When the reaction O-H* + AlMe3 → O-AlMe2* + CH4 (first ligand exchange) on Si(100)-(2×1), with one OH and one H on each dimer, and every OH on the same side of the row (1.18 nm² cell) is calculated with HSE06-D3(BJ)//r2SCAN+rVV10 with a CCSD(T) cluster correction (remark: r2SCAN+rVV10 missed its lab check on barriers), the activation barrier (from the adsorbed state) is 0.82 eV, the transition-state energy (relative to the separated reactants) is -0.50 eV and the reverse barrier (from the adsorbed products) is 2.17 eV.

When the etch step (*O)3Si(OH) + HCl(g) → (*O)3SiCl + H2O(g) (HCl replacing OH) on amorphous SiO2 with 1.4 × 10¹⁴ free OH groups/cm² (initial d(Si-O) = 1.62, 1.63, 1.65, 1.66 Å at the reacting Si, 1.62 Å bond broken, cell area 1.45 nm²) is calculated with HSE06-D3(BJ)//r2SCAN+rVV10 with a CCSD(T) cluster correction (remark: r2SCAN+rVV10 missed its lab check on barriers; one patch of a glass that a learned potential made; one site of one small amorphous model; the surface is metastable, as it has a lower form), the activation barrier (from the adsorbed state) is 1.29 eV, the transition-state energy (relative to the separated reactants) is 0.94 eV and the reverse barrier (from the adsorbed products) is 0.81 eV.